Calculated properties

Within r²SCAN, w-GaN:La with La at 16.7% of cation sites ((0001) film at +1% biaxial strain, one quasi-random Ga40La8N48 cell, uniform polarization reversal through the layered hexagonal structure) (remark: the same calculation in r2SCAN+rVV10 missed its lab check; real films switch at far lower fields) is found to have an E<sub>c</sub>,int from the path's maximum slope, forward direction of 35.4 MV/cm and a homogeneous-switching coercive field from the path's steepest slope, backward of 36.1 MV/cm.
Pca2₁ Hf<sub>0.5</sub>Zr<sub>0.5</sub>O<sub>2</sub> with 3.12% Ca on cation sites, compensated by vacancies on 1.56% of O sites ((111) film at +3% biaxial strain, one quasi-random Zr16Hf15CaO63 cell, uniform polarization reversal with oxygen crossing the cation planes, through Pbcm) was studied in GGA-PBEsol (remark: the same calculation in r2SCAN+rVV10 missed its lab check; real films switch at far lower fields), where its E<sub>c</sub>,int from the path's maximum slope, forward direction equals 17.6 MV/cm and its homogeneous-switching coercive field from the path's steepest slope, backward equals 17.7 MV/cm.
polar orthorhombic (Pca21) Hf0.5Zr0.5O2 with La on 3.12% of the cation sites, Y on 3.12% of the cation sites and compensating vacancies on 1.56% of the O sites (stress-free, one quasi-random Hf15Zr15LaYO63 cell, uniform polarization reversal with the polar and spacer layers swapping roles) was studied in r²SCAN (remark: the same calculation in r2SCAN+rVV10 missed its lab check; another path to the same state is lower; real films switch at far lower fields), where its E<sub>c</sub>,int from the path's maximum slope, forward direction equals 13.3 MV/cm and its homogeneous-switching coercive field from the path's steepest slope, backward equals 11.5 MV/cm.
Within r²SCAN, polar orthorhombic (Pca21) Hf0.5Zr0.5O2 with Al on 6.25% of the cation sites and compensating vacancies on 1.56% of the O sites (stress-free, one quasi-random Hf15Zr15Al2O63 cell, uniform polarization reversal with oxygen crossing the cation planes, through Pbcm) (remark: the same calculation in r2SCAN+rVV10 missed its lab check; real films switch at far lower fields) is found to have an E<sub>c</sub>,int from the path's maximum slope, forward direction of 18.4 MV/cm and a homogeneous-switching coercive field from the path's steepest slope, backward of 15.4 MV/cm.
polar orthorhombic (Pca21) HfO2 with Si on 6.25% of the cation sites (stress-free, one quasi-random Hf30Si2O64 cell, uniform polarization reversal through the tetragonal structure) was studied in r2SCAN+rVV10 (remark: this method missed its lab check; the tetragonal structure is distorted; real films switch at far lower fields), where its E<sub>c</sub>,int from the path's maximum slope, forward direction equals 11.4 MV/cm and its homogeneous-switching coercive field from the path's steepest slope, backward equals 21.3 MV/cm.
Pca2₁ HfO<sub>2</sub> with 3.12% Sr on cation sites, compensated by vacancies on 1.56% of O sites ((111) film at +2% biaxial strain, one quasi-random Hf31SrO63 cell, uniform polarization reversal with the polar and spacer layers swapping roles) was studied in r²SCAN (remark: the same calculation in r2SCAN+rVV10 missed its lab check; another path to the same state is lower; real films switch at far lower fields), where its E<sub>c</sub>,int from the path's maximum slope, forward direction equals 10.4 MV/cm and its homogeneous-switching coercive field from the path's steepest slope, backward equals 9.3 MV/cm.
Within r²SCAN, polar orthorhombic (Pca21) HfO<sub>2</sub> ((101) film at -2% biaxial strain, uniform polarization reversal with oxygen crossing the cation planes, through Pbcm) (remark: the same calculation in r2SCAN+rVV10 missed its lab check; real films switch at far lower fields) is found to have an E<sub>c</sub>,int from the path's maximum slope, forward direction of 16.8 MV/cm and a homogeneous-switching coercive field from the path's steepest slope, backward of 16.8 MV/cm.
Within r²SCAN, polar o-ZrO<sub>2</sub> with 6.25% of the cations replaced by Ti ((001) film at +1% biaxial strain, one quasi-random Zr30Ti2O64 cell, uniform polarization reversal with the polar and spacer layers swapping roles) (remark: the same calculation in r2SCAN+rVV10 missed its lab check; real films switch at far lower fields) is found to have an E<sub>c</sub>,int from the path's maximum slope, forward direction of 23.9 MV/cm and a homogeneous-switching coercive field from the path's steepest slope, backward of 20.3 MV/cm.
Within r²SCAN, Pca2₁ ZrO<sub>2</sub> with 3.12% Mg on cation sites, compensated by vacancies on 1.56% of O sites ((001) film at -2% biaxial strain, one quasi-random Zr31MgO63 cell, uniform polarization reversal through the tetragonal structure) (remark: the same calculation in r2SCAN+rVV10 missed its lab check; real films switch at far lower fields) is found to have an E<sub>c</sub>,int from the path's maximum slope, forward direction of 8.9 MV/cm and a homogeneous-switching coercive field from the path's steepest slope, backward of 7.3 MV/cm.
Within r²SCAN, Pca2₁ ZrO<sub>2</sub> with 9.38% Ni on cation sites, compensated by vacancies on 4.69% of O sites (stress-free, one quasi-random Zr29Ni3O61 cell, uniform polarization reversal with oxygen crossing the cation planes, through Pbcm) (remark: the same calculation in r2SCAN+rVV10 missed its lab check; real films switch at far lower fields) is found to have an E<sub>c</sub>,int from the path's maximum slope, forward direction of 15.5 MV/cm and a homogeneous-switching coercive field from the path's steepest slope, backward of 11.4 MV/cm.
Pca2₁ HfO<sub>2</sub> with 3.12% Ca on cation sites, compensated by vacancies on 1.56% of O sites ((111) film at -2% biaxial strain, one quasi-random Hf31CaO63 cell, uniform polarization reversal through the tetragonal structure) was studied in r2SCAN+rVV10 (remark: this method missed its lab check; the tetragonal structure is no minimum here, so the path may pass by others; real films switch at far lower fields), where its E<sub>c</sub>,int from the path's maximum slope, forward direction equals 13.4 MV/cm and its homogeneous-switching coercive field from the path's steepest slope, backward equals 10.4 MV/cm.
wurtzite AlN with Lu on 16.7% of the cation sites ((0001) film at +3% biaxial strain, one quasi-random Al40Lu8N48 cell, uniform polarization reversal through the layered hexagonal structure) was studied in r²SCAN (remark: the same calculation in r2SCAN+rVV10 missed its lab check; real films switch at far lower fields), where its E<sub>c</sub>,int from the path's maximum slope, forward direction equals 21.4 MV/cm and its homogeneous-switching coercive field from the path's steepest slope, backward equals 21.4 MV/cm.
Within GGA-PBEsol, zinc- and zirconium-codoped wurtzite AlN, with 8.33% and 8.33% of cation sites occupied, respectively (stress-free, one quasi-random Al40Zn4Zr4N48 cell, uniform polarization reversal through the layered hexagonal structure) (remark: the same calculation in r2SCAN+rVV10 missed its lab check; real films switch at far lower fields) is found to have an E<sub>c</sub>,int from the path's maximum slope, forward direction of 21.0 MV/cm and a homogeneous-switching coercive field from the path's steepest slope, backward of 20.9 MV/cm.
Within LDA, polar o-Hf<sub>0.5</sub>Zr<sub>0.5</sub>O<sub>2</sub> with 6.25% of the cations replaced by Si ((111) film at -1% biaxial strain, one quasi-random Hf15Zr15Si2O64 cell, uniform polarization reversal with oxygen crossing the cation planes, through Pbcm) (remark: the same calculation in r2SCAN+rVV10 missed its lab check; real films switch at far lower fields) is found to have an E<sub>c</sub>,int from the path's maximum slope, forward direction of 19.0 MV/cm and a homogeneous-switching coercive field from the path's steepest slope, backward of 22.3 MV/cm.
Within r²SCAN, Pca2₁ Hf<sub>0.5</sub>Zr<sub>0.5</sub>O<sub>2</sub> with 6.25% Gd on cation sites, compensated by vacancies on 1.56% of O sites (stress-free, one quasi-random Hf15Zr15Gd2O63 cell, uniform polarization reversal through the tetragonal structure) (remark: the same calculation in r2SCAN+rVV10 missed its lab check; the tetragonal structure is distorted; real films switch at far lower fields) is found to have an E<sub>c</sub>,int from the path's maximum slope, forward direction of 11.8 MV/cm and a homogeneous-switching coercive field from the path's steepest slope, backward of 7.9 MV/cm.
Within r2SCAN+rVV10, polar orthorhombic (Pca21) HfO2 with Al on 6.25% of the cation sites and compensating vacancies on 1.56% of the O sites ((111) film at +2% biaxial strain, one quasi-random Hf30Al2O63 cell, uniform polarization reversal with the polar and spacer layers swapping roles) (remark: this method missed its lab check; another path to the same state is lower; real films switch at far lower fields) is found to have an E<sub>c</sub>,int from the path's maximum slope, forward direction of 12.6 MV/cm and a homogeneous-switching coercive field from the path's steepest slope, backward of 7.1 MV/cm.